Calculated properties

Task: estimate the r²SCAN result for substitutional Te on the Sb site at the Sb-core 90° Shockley partial in aluminum antimonide (AlSb) [F-43m, cubic] (Burgers vector 1/6⟨112⟩, line along ⟨110⟩, glide plane (111), core structure: glide set, with the double-period reconstruction, one defect per 17.5 Å of line).
Answer: nearest-neighbor distance of Te at the dislocation core, charge state -2 2.65 angstrom, Löwdin Q(Te), core site, charge state -2 0.02 e, Hirshfeld magnetic moment of Te at the dislocation core in charge state -2 0.02 μB, distance of the lowest-energy site from the dislocation core centre, charge state -2 0.9 angstrom and percentage excess in Voronoi volume, in the pristine core, at its preferred site in charge state -2 5.4 %